Simulation summary

DFT (r2SCAN) run on Sr2RhAuN (P4/mmm, tetragonal) finished: K0 = 74 GPa